First-principles data

- Rb2AgNbS4 (space group Fddd), Fe on Nb's site: r2SCAN+rVV10 with HSE06 band edges unpaired-electron count n<sub>unp</sub> at a net charge of +1 2, unpaired-electron count n<sub>unp</sub> at a net charge of 0 3, unpaired-electron count n<sub>unp</sub> at a net charge of -1 4, unpaired-electron count n<sub>unp</sub> at a net charge of -2 5
- 4H-SiC (space group P63mc), interstitial Ru: r2SCAN with HSE06 band edges emission FWHM at room temperature for hole capture in charge state +1 0.39 eV
- Y4RhPd3 (space group Pmm2), (010) surface, ending in Y2Pd2 over Y2RhPd: r²SCAN electron work function 3.41 eV
- spinel O<sub>4</sub>Sc<sub>2</sub>Zn, vacant O site, under the most favorable growth conditions for the defect: r2SCAN with HSE06 band edges (remark: further charges may be stable) energy of formation for net charge +2 with the electron chemical potential at the VBM -3.39 eV, energy of formation for net charge +1 with the electron chemical potential at the VBM -0.30 eV, energy of formation for net charge 0 with the electron chemical potential at the VBM 2.95 eV
- (001) monoclinic Ir<sub>2</sub>La<sub>6</sub>O surface (space group P2<sub>1</sub>/c), 2 La termination above LaIr: r²SCAN electron work function 2.51 eV
- tetragonal ordered CdSe<sub>0.5</sub>S<sub>0.5</sub> (space group P-4m2), N-for-S substitution: HSE charge-state transition level (0/-) referenced to the VBM 0.45 eV, charge-state transition level (0/-) under the CBM 1.31 eV
- CaF2 (space group Fm-3m), Y on Ca's site next to a vacancy of F: HSE (remark: shallow levels aren't counted) maximum stable charge 2 e, minimum stable defect charge q -1 e
- tetragonal Ba<sub>4</sub>O<sub>10</sub>Sn<sub>3</sub> (space group I4/mmm), N-for-O substitution, Wyckoff 4c, x = 0, y = 0.5, z = 0, in the chemical potential limit that most favors the defect: r2SCAN with HSE06 band edges energy of formation for net charge +1 with the electron chemical potential at the VBM 1.58 eV, energy of formation for net charge 0 with the electron chemical potential at the VBM 2.90 eV, energy of formation for net charge -1 with the electron chemical potential at the VBM 5.21 eV